crystal  symmetry  functional  result
NbZr₂Mg  #123  r2SCAN  principal EFG component Vzz at the Mg site -0.45 ×10²¹ V/m²; quadrupole asymmetry parameter for magnesium 0.00; Mg quadrupolar coupling magnitude 2.15 MHz; highest-frequency Mg NQR line 0.645 MHz; principal EFG component Vzz at the Zr site 4.15 ×10²¹ V/m²; quadrupole asymmetry parameter for zirconium 0.00
UBa₂RbS₅  #71  HSE06  computed lowest direct bandgap 2.21 eV
Cs5ReO6  C2/m  r2SCAN with spin–orbit coupling  spin splitting of the valence band 0.00 meV; valence-band spin-splitting constant 0.00 eV Å; energy separation of the spin-split conduction bands 0.00 meV; spin-splitting coefficient αCB 0.00 eV Å
GaCoSc₂Se  #129  r2SCAN  shear modulus of elasticity 56.6 GPa; Young's modulus (Y) 140 GPa; Poisson ratio 0.24; ρ_calc 5.47 g/cm3; bulk modulus −V(∂P/∂V) 87.6 GPa; universal anisotropy index (5G_V/GR + KV/KR − 6) 0.35
Y₄BSe₂S  #119  r2SCAN  interband ε2 at 0.5 eV 14; interband ε2 at 0.75 eV 8.0; interband ε2 at 1 eV 12; interband ε2 at 1.25 eV 15; interband ε2 at 1.5 eV 11; interband ε2 at 2 eV 7.1
In₄Ca₅Ge  #123  r2SCAN  elastic stiffness C11 52.8 GPa; elastic stiffness C12 33.9 GPa; elastic stiffness C13 33.0 GPa; elastic stiffness C33 51.3 GPa; elastic stiffness C44 37.7 GPa; elastic stiffness C66 38.5 GPa
FeK₂O₄  #62  r2SCAN+U  computed lowest direct bandgap 2.14 eV
ReAgKCl₆  #163  r2SCAN+rVV10  effective mass of electrons in the (001) plane 6.7 mₑ; electron effective mass along the c axis 29 mₑ
Ca2TaIr4Si3  P-4m2  r2SCAN  shear modulus of elasticity 61.9 GPa; Young's modulus (Y) 165 GPa; Poisson ratio 0.33; ρ_calc 10.6 g/cm3; bulk modulus −V(∂P/∂V) 161 GPa; universal anisotropy index (5G_V/GR + KV/KR − 6) 0.67
VCaLiF₆  #149  r2SCAN+U  valence band effective density of states Nv at 300 K 2.5e+21 cm^-3; spacing between the uppermost valence band and the next one of like spin 0.00 eV
Zn₂Si₂SbAs₃  #5  r2SCAN  B/G 1.60; longitudinal wave velocity 5.18 km s⁻¹; vt 3.03 km s⁻¹; average elastic wave velocity vm 3.36 km s⁻¹; characteristic Debye temperature Θ 352 K; minimum lattice thermal conductivity κ_min 0.78 W m⁻¹ K⁻¹
Sr2Al3Ge  R-3m  r2SCAN  plasma energy ħω_p 4.45 eV; √⟨v_F²⟩ 6.47 ×10⁵ m/s; product of resistivity and mean free path 17.6 ×10⁻¹⁶ Ω m²; ωp,min 4.07 eV; largest principal value of ωp 4.63 eV; best-axis ρλ 16.5 ×10⁻¹⁶ Ω m²